First-principles data

Compound  Symmetry  Case  Method  Remark  Substitution energy [eV]
InGa2Sb3  No. 156  S replacing Sb (next to 3 Ga and 1 In), on 1 of 12 sublattice sites  DFT-PBE  -  0.05
WMoN2  No. 194  S replacing N, on 1 of 16 sublattice sites  r²SCAN+SOC  doubtful: it includes the strain energy of another functional's geometry  2.23
TiSiC2  No. 156  Nb replacing Ti (site 1 of 2), on 1 of 8 sublattice sites  vdW-DF-C09  doubtful: it includes the strain energy of another functional's geometry  0.84
La5YO9  Cm  N substituting for O (site 1 of 9), 1 in 18  DFT-PBEsol  -  5.58
HfTa2Nb2C5  No. 8  N replacing C (next to 3 Nb and 3 Ta), on 1 of 15 sublattice sites  DFT-PBE  -  -0.80
LaNi2As2  No. 67  Cr replacing Ni (4-fold site), on 1 of 12 sublattice sites  MS2  doubtful: it includes the strain energy of another functional's geometry  0.97
Al8As7Bi  No. 25  Si replacing Al (site 4 of 6), on 1 of 16 sublattice sites  DFT-PBEsol  doubtful  1.63
TaNbN2  No. 8  Hf replacing Nb (site 1 of 2), on 1 of 6 sublattice sites  PET-OMat-S (machine-learned potential)  -  -0.89
Cd2TiSnO6  No. 146  Sb replacing Cd (site 1 of 2), on 1 of 8 sublattice sites  PET-OMAD-S (machine-learned potential)  -  0.61
Ca2ZnGe3H2  No. 6  Li replacing Ca (site 1 of 2), on 1 of 8 sublattice sites  PET-OMat-S (machine-learned potential)  -  1.36
W3MoS8  No. 25  Br replacing S (site 2 of 4), on 1 of 16 sublattice sites  SevenNet-0+D3(BJ) (machine-learned potential)  -  0.70
Hg2ZnTe3  C2  Ag substituting for Hg, 1 in 8  MACE-MPA-0+D3(BJ) (machine-learned potential)  -  0.36
NbMoSe3Te  No. 156  Fe replacing Nb, on 1 of 4 sublattice sites  DFT (LDA)  doubtful: it includes the strain energy of another functional's geometry  0.85
Mg2CdZn3O6  P3m1  F substituting for O (site 3 of 6), 1 in 18  SevenNet-0 (machine-learned potential)  -  -0.31
PbSnSTe  R3m  Ag substituting for Pb, 1 in 7  PET-MAD-S 1.6 (machine-learned potential)  -  0.97
Hf3NbN4  No. 221  S replacing N (next to 6 Hf), on 1 of 16 sublattice sites  SevenNet-0 (machine-learned potential)  -  2.30
Ba2ZrTiO6  No. 225  Hf replacing Zr, on 1 of 4 sublattice sites  PET-OMAD-S (machine-learned potential)  -  -0.32
TaMoS4  No. 187  I replacing S (next to 3 Ta), on 1 of 16 sublattice sites  DFT (LDA)  doubtful: it includes the strain energy of another functional's geometry  0.44
RuCoAl2  No. 225  Cu replacing Ru, on 1 of 8 sublattice sites  revPBE  doubtful: it includes the strain energy of another functional's geometry  0.64
GeC7  P-43m  B substituting for Ge, 1 in 8  DFT (r2SCAN)  -  -4.39
Mo6C5  C2/m  P substituting for C (site 2 of 3), 1 in 15  PET-OMAD-S (machine-learned potential)  -  1.41
Ga5Al3As8  P3m1  Ge substituting for Ga (site 5 of 5), 1 in 15  PET-OMAD-S (machine-learned potential)  -  0.84
Ru4GeSi3  R3  Ga substituting for Ge, 1 in 4  PET-OMAD-S+D3(BJ) (machine-learned potential)  -  0.08
MoAl5  No. 182  Ga replacing Al (site 2 of 3), on 1 of 30 sublattice sites  DFT (r2SCAN)  -  0.46